Calculated properties

formula  symmetry  case  functional  electron affinity [eV]
(100)-oriented Ba$_7$In$_2$Se$_6$F$_8$ surface  C2/m  Se termination above Se, BaIn, Ba, F, F and Se, from the bulk band edges  DFT (r2SCAN)  4.46
(010)-oriented SrPt$_2$S$_4$ surface  P2$_1$/m  a half-occupied layer of PtS$_2$ termination above SrPtS$_2$, PtS$_2$ and SrPtS$_2$, from the bulk band edges  DFT (r2SCAN)  4.56
(01$\bar{1}$)-oriented In$_2$Cr$_3$F$_8$ surface  P$\bar{1}$  In (out of InF) termination above F, F, Cr, InF, F, Cr, F, F (out of InF) and Cr, from the bulk band edges  r2SCAN+U+rVV10  2.86
(100)-oriented melilite-type Ba$_2$FeGe$_2$O$_7$ surface  -  Ba termination above O and GeO, from the bulk band edges  r2SCAN+U  -0.04
potassium tetraamidozincate (K$_2$Zn(NH$_2$)$_4$)  P$\bar{1}$  (100)-oriented surface, 3 H (out of 4 H) termination above a half-occupied layer of N, N, H (out of 4 H) and Zn, from the bulk band edges  DFT (r2SCAN)  1.90
magnesium chromate (MgCrO$_4$)  C2/m  (010)-oriented surface, 2 O (out of 6 O) termination above Mg, Cr, 4 O (out of 6 O) and Mg$_2$Cr$_2$O$_4$, from the bulk band edges  hybrid DFT (HSE06)  4.46
(21$\bar{3}$4)-oriented In$_6$TeO$_{12}$ surface  R$\bar{3}$  O termination above In$_6$TeO$_{10}$, from the bulk band edges  hybrid DFT (HSE06)  4.72
lithium manganese oxide (LiMn$_2$O$_4$)  C2/m  (110)-oriented surface, Mn termination above Li, from the bulk band edges  r2SCAN+U  1.86
(010)-oriented pyroxene SrCoGe$_2$O$_6$ surface  -  2 O termination above Sr, from the bulk band edges  hybrid DFT (HSE06)  3.25
(101)-oriented Rb$_3$Mn$_2$Cl$_7$ surface  I4/mmm  a half-occupied layer of Cl termination above MnCl, Cl and Rb, from the bulk band edges  r2SCAN+U+rVV10  1.91
(112)-oriented CaBiS$_2$F surface  P4/nmm  CaS termination above Bi, from the bulk band edges  r2SCAN+rVV10  3.83
(110)-oriented LiBa$_3$Ru$_2$O$_9$ surface  Cmcm  Li$_{0.5}$Ba (out of Li$_2$Ba$_2$) termination above O, from the bulk band edges  DFT (r2SCAN)  3.71